Computed values

Q: What does r2SCAN+rVV10 give for Ge<sub>Cd</sub> in zinc-blende CdTe in #216?
A: The d<sub>NN</sub>(Ge–Te) at q = +2 is 2.65 Å and the displacement of Ge from the lattice site in charge state +2 is 0.00 Å.